Formula & Symmetry & Theory & Remark & Barrier to splitting gaseous N2 in RPBE [eV] & Energy of N2's fragments side by side in RPBE [eV] \\
\hline
rhombohedral Ti$_4$C$_3$P(01-18) & R-3m, #166 & RPBE & on (01−18), next to C and Ti & 2.43 & 0.05 \\